Formula & Symmetry & Method & Energy relative to the P31c phase [meV/atom] \\
\hline
willemite-II Si3N4 & I-43d & DFT (LDA) & 76.82 \\